Calculations on YO (space group R-3m) with r2SCAN yield a r²SCAN adhesion energy per unit area on magnesium (0001) of 1.55 J/m^2.
With r2SCAN, we obtain for YSc$_2$B$_6$ (space group P6/mmm) (partner: Mg(0001), face: (1 1 0)) a r²SCAN adhesion energy per unit area on magnesium (0001) of 1.82 J/m^2, a wetting ratio with the magnesium (0001) surface calculated using the r²SCAN meta-GGA of 1.49 and an interfacial energy with Mg(0001) (r2SCAN) of 1.46 J/m^2.
With r2SCAN, we obtain for Ti$_2$AlN MAX phase a r²SCAN adhesion energy per unit area on magnesium (0001) of 2.92 J/m^2.
Calculations on LuB3 (space group Pbam) (partner: Mg(0001)) with r2SCAN yield a r²SCAN adhesion energy per unit area on magnesium (0001) of 2.28 J/m^2 and a wetting ratio with the magnesium (0001) surface calculated using the r²SCAN meta-GGA of 1.86.